Simulation summary

Task: estimate the EAM (force field) result for Ti2W10AlCu3 [Fmm2, No. 42].
Answer: polycrystalline shear modulus in the Voigt-Reuss-Hill approximation 98.33 GPa, Young's modulus E in the Hill approximation 259.5 GPa, highest zone-center phonon frequency of the computed cell 418.5 1/cm, mixing energy relative to TiW5Al2 and TiW5Cu2 in the P-4m2 structure -2.664 meV per atom, Voigt-Reuss-Hill Poisson ratio ν_VRH 0.320 and polycrystalline longitudinal elastic wave velocity v_l 5.172 km s⁻¹

Q: What does EAM (force field) give for PtPd3Ni4 [I4/mmm]?
A: The polycrystalline shear modulus in the Voigt-Reuss-Hill approximation is 53.13 GPa, the Young's modulus E in the Hill approximation is 144.3 GPa, the elastic constant C11 is 214.5 GPa, the elastic constant C12 is 141.3 GPa, the elastic constant C13 is 154.1 GPa and the elastic constant C33 is 201.6 GPa.

Task: estimate the vdW-DF-cx result for TlInAl2Po4 [I422, No. 97].
Answer: polycrystalline shear modulus in the Voigt-Reuss-Hill approximation 16.02 GPa, Young's modulus E in the Hill approximation 40.19 GPa, highest zone-center phonon frequency of the computed cell 295.0 1/cm, Voigt-Reuss-Hill Poisson ratio ν_VRH 0.255, polycrystalline longitudinal elastic wave velocity v_l 2.506 km s⁻¹ and transverse wave speed c_T in a polycrystalline solid 1.438 km s⁻¹

Task: estimate the PET-OMat-S (machine-learned potential) result for La3LuCo2Sn5 [Cm, No. 8].
Answer: polycrystalline shear modulus in the Voigt-Reuss-Hill approximation 29.75 GPa, Young's modulus E in the Hill approximation 77.48 GPa, highest zone-center phonon frequency of the computed cell 209.9 1/cm, mixing energy relative to Lu4Co2Sn5 and La4Co2Sn5 in the C2/m structure 14.21 meV per atom, Voigt-Reuss-Hill Poisson ratio ν_VRH 0.302 and polycrystalline longitudinal elastic wave velocity v_l 3.682 km s⁻¹

Task: estimate the PET-OMAD-S (machine-learned potential) result for Ti3Ir [Fm-3m, No. 225].
Answer: polycrystalline shear modulus in the Voigt-Reuss-Hill approximation 38.37 GPa, Young's modulus E in the Hill approximation 106.7 GPa, elastic constant C11 201.3 GPa, elastic constant C12 142.8 GPa, elastic constant C44 46.01 GPa and Voigt-Reuss-Hill Poisson ratio ν_VRH 0.390

Q: What does PET-MAD-S 1.6 (machine-learned potential) give for SnGeC8 [Cm, No. 8]?
A: The polycrystalline shear modulus in the Voigt-Reuss-Hill approximation is 202.2 GPa, the Young's modulus E in the Hill approximation is 483.8 GPa, the highest zone-center phonon frequency of the computed cell is 1090 1/cm, the Voigt-Reuss-Hill Poisson ratio ν_VRH is 0.196, the polycrystalline longitudinal elastic wave velocity v_l is 9.758 km s⁻¹ and the transverse wave speed c_T in a polycrystalline solid is 5.999 km s⁻¹.

Q: What does PET-OMat-S (machine-learned potential) give for Hf6NiGa2 [P-62m, No. 189]?
A: The polycrystalline shear modulus in the Voigt-Reuss-Hill approximation is 50.75 GPa, the Young's modulus E in the Hill approximation is 132.7 GPa, the elastic constant C11 is 184.6 GPa, the elastic constant C12 is 76.86 GPa, the elastic constant C13 is 95.52 GPa and the elastic constant C33 is 133.2 GPa.

Task: estimate the SevenNet-l3i5 (machine-learned potential) result for Sr2Si2S3O3 [Fmmm].
Answer: polycrystalline shear modulus in the Voigt-Reuss-Hill approximation 61.95 GPa, Young's modulus E in the Hill approximation 152.1 GPa, highest zone-center phonon frequency of the computed cell 459.2 1/cm, Voigt-Reuss-Hill Poisson ratio ν_VRH 0.228, polycrystalline longitudinal elastic wave velocity v_l 6.520 km s⁻¹ and transverse wave speed c_T in a polycrystalline solid 3.871 km s⁻¹

Q: What does MACE-MPA-0+D3(BJ) (machine-learned potential) give for SrBiO3 [R3]?
A: The polycrystalline shear modulus in the Voigt-Reuss-Hill approximation is 34.44 GPa, the Young's modulus E in the Hill approximation is 91.13 GPa, the elastic constant C11 is 156.7 GPa, the elastic constant C12 is 95.78 GPa, the elastic constant C13 is 51.57 GPa and the elastic constant C33 is 101.4 GPa.

Q: What does PET-OMAD-S (machine-learned potential) give for CaCuPd3Zn2 [Fmm2, No. 42]?
A: The polycrystalline shear modulus in the Voigt-Reuss-Hill approximation is 33.57 GPa, the Young's modulus E in the Hill approximation is 91.81 GPa, the highest zone-center phonon frequency of the computed cell is 243.2 1/cm, the mixing energy relative to CaCu4Zn2 and CaPd4Zn2 in the I4/mmm structure is -34.91 meV per atom, the Voigt-Reuss-Hill Poisson ratio ν_VRH is 0.367 and the polycrystalline longitudinal elastic wave velocity v_l is 4.353 km s⁻¹.

Q: What does PET-OMAD-S (machine-learned potential) give for SrPb4Se5 [Immm, No. 71]?
A: The polycrystalline shear modulus in the Voigt-Reuss-Hill approximation is 22.73 GPa, the Young's modulus E in the Hill approximation is 58.74 GPa, the Voigt-Reuss-Hill Poisson ratio ν_VRH is 0.292, the polycrystalline longitudinal elastic wave velocity v_l is 3.200 km s⁻¹, the transverse wave speed c_T in a polycrystalline solid is 1.734 km s⁻¹ and the Debye temperature from elastic constants is 187.9 K.

Task: estimate the SevenNet-l3i5 (machine-learned potential) result for Au7Ag2 [P-31m, No. 162].
Answer: polycrystalline shear modulus in the Voigt-Reuss-Hill approximation 14.18 GPa, Young's modulus E in the Hill approximation 40.97 GPa, elastic constant C11 156.3 GPa, elastic constant C12 120.6 GPa, elastic constant C13 108.7 GPa and elastic constant C33 136.4 GPa

Task: estimate the PBEsol result for LiSbO2 [P2_1/m, No. 11].
Answer: polycrystalline shear modulus in the Voigt-Reuss-Hill approximation 14.15 GPa, Young's modulus E in the Hill approximation 34.85 GPa, Voigt-Reuss-Hill Poisson ratio ν_VRH 0.232, polycrystalline longitudinal elastic wave velocity v_l 2.954 km s⁻¹, transverse wave speed c_T in a polycrystalline solid 1.745 km s⁻¹ and Debye temperature from elastic constants 236.8 K

Task: estimate the MACE-MPA-0 (machine-learned potential) result for Pd4Cu5 [I4/mmm, No. 139].
Answer: polycrystalline shear modulus in the Voigt-Reuss-Hill approximation 48.26 GPa, Young's modulus E in the Hill approximation 130.3 GPa, elastic constant C11 216.8 GPa, elastic constant C12 86.16 GPa, elastic constant C13 132.3 GPa and elastic constant C33 167.5 GPa

Task: estimate the MACE-MPA-0 (machine-learned potential) result for Mg4CdHgZn2Se8 [Pm, No. 6].
Answer: polycrystalline shear modulus in the Voigt-Reuss-Hill approximation 17.35 GPa, Young's modulus E in the Hill approximation 46.23 GPa, highest zone-center phonon frequency of the computed cell 300.4 1/cm, mixing energy relative to Mg2HgZnSe4 and Mg2CdZnSe4 in the R3m structure -0.143 meV per atom, Voigt-Reuss-Hill Poisson ratio ν_VRH 0.333 and polycrystalline longitudinal elastic wave velocity v_l 3.925 km s⁻¹

Task: estimate the SevenNet-l3i5 (machine-learned potential) result for Zr2TaTiO8 [C222, No. 21].
Answer: polycrystalline shear modulus in the Voigt-Reuss-Hill approximation 35.95 GPa, Young's modulus E in the Hill approximation 100.0 GPa, highest zone-center phonon frequency of the computed cell 756.0 1/cm, Voigt-Reuss-Hill Poisson ratio ν_VRH 0.391, polycrystalline longitudinal elastic wave velocity v_l 6.101 km s⁻¹ and transverse wave speed c_T in a polycrystalline solid 2.581 km s⁻¹

Task: estimate the PBEsol result for BaVSn2F8 [P-1, No. 2].
Answer: polycrystalline shear modulus in the Voigt-Reuss-Hill approximation 17.26 GPa, Young's modulus E in the Hill approximation 43.11 GPa, largest local magnetic moment (spin contribution) 2.218 Bohr magnetons, Voigt-Reuss-Hill Poisson ratio ν_VRH 0.249, polycrystalline longitudinal elastic wave velocity v_l 3.208 km s⁻¹ and transverse wave speed c_T in a polycrystalline solid 1.855 km s⁻¹

Task: estimate the MACE-MPA-0 (machine-learned potential) result for In5Ga2P6As [Cm, No. 8].
Answer: polycrystalline shear modulus in the Voigt-Reuss-Hill approximation 30.45 GPa, Young's modulus E in the Hill approximation 79.47 GPa, Voigt-Reuss-Hill Poisson ratio ν_VRH 0.305 and empirically estimated Vickers hardness 4.597 GPa

Task: estimate the MACE-MPA-0 (machine-learned potential) result for Zr4CrZn3 [P4/mmm, No. 123].
Answer: polycrystalline shear modulus in the Voigt-Reuss-Hill approximation 42.91 GPa, Young's modulus E in the Hill approximation 113.0 GPa, elastic constant C11 137.7 GPa, elastic constant C12 79.96 GPa, elastic constant C13 83.85 GPa and elastic constant C33 153.6 GPa

Q: What does PBEsol give for YCuSTe [P2_1/c, No. 14]?
A: The polycrystalline shear modulus in the Voigt-Reuss-Hill approximation is 35.09 GPa, the Young's modulus E in the Hill approximation is 90.84 GPa, the Voigt-Reuss-Hill Poisson ratio ν_VRH is 0.295, the polycrystalline longitudinal elastic wave velocity v_l is 4.392 km s⁻¹, the transverse wave speed c_T in a polycrystalline solid is 2.370 km s⁻¹ and the Debye temperature from elastic constants is 286.7 K.

Task: estimate the PET-OMat-S (machine-learned potential) result for Co2PdNi5 [R3m, No. 160].
Answer: polycrystalline shear modulus in the Voigt-Reuss-Hill approximation 89.50 GPa, Young's modulus E in the Hill approximation 231.0 GPa, elastic constant C11 327.6 GPa, elastic constant C12 125.6 GPa, elastic constant C13 100.1 GPa and elastic constant C33 348.9 GPa

Task: estimate the MACE-MPA-0 (machine-learned potential) result for Mg8Ga [I4/mmm, No. 139].
Answer: polycrystalline shear modulus in the Voigt-Reuss-Hill approximation 15.10 GPa, Young's modulus E in the Hill approximation 39.82 GPa, elastic constant C11 59.74 GPa, elastic constant C12 20.10 GPa, elastic constant C13 30.31 GPa and elastic constant C33 48.74 GPa

Task: estimate the PET-OMat-S (machine-learned potential) result for TiNbNi2Zn2 [P-3m1, No. 164].
Answer: polycrystalline shear modulus in the Voigt-Reuss-Hill approximation 60.62 GPa, Young's modulus E in the Hill approximation 160.1 GPa, elastic constant C11 255.0 GPa, elastic constant C12 106.9 GPa, elastic constant C13 90.40 GPa and elastic constant C33 255.0 GPa

Task: estimate the PET-OMAD-S+D3(BJ) (machine-learned potential) result for InAl2Ga3Te3Se3 [Cm].
Answer: polycrystalline shear modulus in the Voigt-Reuss-Hill approximation 19.07 GPa, Young's modulus E in the Hill approximation 47.57 GPa, highest zone-center phonon frequency of the computed cell 368.4 1/cm, mixing energy relative to InGa5Te3Se3 and InAl5Te3Se3 in the Cm structure -16.47 meV per atom and Voigt-Reuss-Hill Poisson ratio ν_VRH 0.247